Formula & System & Method & Shortest non-bonded adsorbate As to surface N distance [Å] & Largest Δd(As-H) on adsorption [Å] \\
\hline
AsH3 on substrate-free monolayer h-BN & adsorbed without dissociation, 0.74/nm² & r2SCAN+rVV10 & 3.40 & 0.002 \\